DFT results

crystal	case	functional	remark	result
Zn(0001)/SrO-terminated SrTiO3(001) (cubic perovskite structure) interface	-	r2SCAN+rVV10 with HSE06 band edges	-	Schottky barrier to the conduction band 0.72 eV
P-4m2 AlGaAs2(001) [zincblende (100)] on F-43m GaP(100), fit 2	-	r2SCAN+rVV10 with dielectric-dependent hybrid r2SCAN band edges	not checked against measurements	valence band offset of AlGaAs2 with respect to GaP 0.24 eV; conduction band offset of AlGaAs2 with respect to GaP -0.20 eV
GaAs0.9375P0.0625/Al0.75Ga0.25As0.875P0.125 on GaAs(001)	-	HSE06 + SOC	-	conduction band offset of Al0.75Ga0.25As0.875P0.125 with respect to GaAs0.9375P0.0625 0.135 eV; valence band offset of GaAs0.9375P0.0625 with respect to Al0.75Ga0.25As0.875P0.125 0.465 eV; calculated energy gap of GaAs0.9375P0.0625 1.354 eV; calculated energy gap of Al0.75Ga0.25As0.875P0.125 1.954 eV
P42/mnm GeO2(100)/Ima2 Ca2Al2O5(010) interface	-	r2SCAN+rVV10	-	work of separation 2.08 J/m2; minimum interfacial distance 1.77 angstrom; potential step due to the interface dipole 0.52 eV
Pm-3m TiTc(100)/Pnma BaH2(100) contact	-	r2SCAN+rVV10 with HSE06 band edges	this method failed a lab check: a barrier's change between two metals on one substrate	Schottky barrier to the conduction band 1.27 eV; Schottky barrier to the valence band 2.61 eV
crystalline Ta3MoN4/Al2O3, with 4.5 O/nm² at the interface	-	r²SCAN	a learned potential made the glass; this method failed its lab check	effective work function (EWF) 5.074 eV
Ag(001)/Sr-terminated SrZrO3(010) (orthorhombic perovskite structure) interface	-	r2SCAN+rVV10	this method failed a lab check: a work of adhesion's change between two substrates	work of separation 0.84 J/m2; W_adh (upper limit 2 × metal surface energy) 0.84 J/m2; contact angle θ 110 deg
ScIr2 on GaP(110)	-	r2SCAN with HSE06 band edges	this method failed its lab check	Schottky barrier to the conduction band 1.05 eV; Schottky barrier to the valence band 1.18 eV
interface of In0.5625Al0.1875Ga0.25As with In0.5625Ga0.4375As0.9375Sb0.0625 (substrate: AlAs0.4375Sb0.5625(001))	-	HSE06 + SOC	-	conduction band offset of In0.5625Ga0.4375As0.9375Sb0.0625 with respect to In0.5625Al0.1875Ga0.25As -0.191 eV; valence band offset of In0.5625Al0.1875Ga0.25As with respect to In0.5625Ga0.4375As0.9375Sb0.0625 -0.138 eV; calculated energy gap of In0.5625Al0.1875Ga0.25As 0.793 eV; calculated energy gap of In0.5625Ga0.4375As0.9375Sb0.0625 0.464 eV
TiAl(101)/RuSi(110) (caesium chloride structure) interface	-	r2SCAN+rVV10	this method failed its lab check	work of separation 3.64 J/m2; W_adh (upper limit 2 × metal surface energy) 3.64 J/m2; contact angle θ 39 deg
TiCu on AlSb(001)	-	r²SCAN	-	areal energy density of the interface 0.52 J/m2
K(110)/Nb-terminated NbB2(0001) (aluminium diboride structure) interface	-	r2SCAN+rVV10	-	work of separation 1.09 J/m2; W_adh (upper limit 2 × metal surface energy) 0.26 J/m2; contact angle θ 0 deg; interfacial spacing d 3.22 angstrom
Cmcm BaPd(010) on I41/a NbO2(101)	-	r2SCAN+rVV10	-	minimum interfacial distance 2.58 angstrom; potential step due to the interface dipole -1.37 eV
P21/m MoTe2(001)/I4/mmm TiAl3(112) interface	-	r2SCAN+rVV10	-	work of separation 0.89 J/m2; minimum interfacial distance 2.75 angstrom; CPD 0.49 eV
NiSi2(001) film on Si(001) substrate, Ir on the Ni site at the interface	impurity sheet density 1.69×10¹⁴ cm⁻²	HSE	an idealized interface; the same calculation in r2SCAN failed its lab check	solute energy measured from the principal interface site (substitutional for Ni, third NiSi2 atomic plane) 0.00 eV; ΔE (substituting for Ni in bulk NiSi2, relative to the main interface site) -0.15 eV
P21 HfZrO4(10-2)/Fm-3m Pt(111) interface	-	r2SCAN+rVV10	this method missed its lab check	high-frequency relative permittivity ε_∞ of the film normal to the interface 4.85
Ni(111)/Al2O3(11−20) (corundum structure) interface	-	r2SCAN+rVV10	-	interfacial spacing d 1.70 angstrom
monolayer PtS2 on Re(0001)	-	r2SCAN+rVV10	-	unrelaxed interfacial cleavage energy 1.885 J/m2; height of the monolayer above the substrate surface 2.223 angstrom; contact work function 5.210 eV; vacuum level (VL) shift due to the added sheet 0.120 eV
Ni on GaAs(001)	-	r²SCAN	-	areal energy density of the interface 0.82 J/m2
P3121 Se(10-10) grown on Cmc21 Si2N2O(010)	-	r2SCAN+rVV10 with HSE06 band edges	-	valence band offset of Se with respect to Si2N2O 1.31 eV; conduction band offset of Se with respect to Si2N2O -3.76 eV
Si→Bi substitution at the CoSi2(001)/Si(001) interface (7-fold coordination model)	impurity sheet density 1.69×10¹⁴ cm⁻²	HSE	an idealized interface; the same calculation in r2SCAN failed its lab check	n-type SBH 0.19 eV; SBH for holes 0.96 eV
P4/nmm SrTiN2(001) grown on F-43m BP(100)	-	r2SCAN+rVV10 with HSE06 band edges	-	valence band offset of SrTiN2 with respect to BP -0.87 eV; conduction band offset of SrTiN2 with respect to BP -0.90 eV
Pm-3m TiRu(110) on F-43m BP(110)	-	r2SCAN+rVV10	-	minimum interfacial distance 2.22 angstrom; potential step due to the interface dipole -0.66 eV
Au(001)/BaF2(111) (fluorite structure) interface	-	r2SCAN+rVV10	this method failed a lab check: a work of adhesion's change between two substrates	work of separation 0.47 J/m2; W_adh (upper limit 2 × metal surface energy) 0.47 J/m2; contact angle θ 132 deg